DFT results

RuO2 [P42/mnm], He trapped at a vacancy of O, He next to 3 Ru and 1 O / r²SCAN (remark: run without spin, though r2SCAN would give the crystal moments; it has a very soft mode at the vacancy, so its vibrations are rough) / imaginary vibrational energy ħω of He in the fixed host (lowest of three modes): 6 meV / second-lowest of the three local vibrational mode energies of He (host atoms fixed): 37 meV / energy of the highest of the three local vibrational modes of He in a frozen host lattice: 64 meV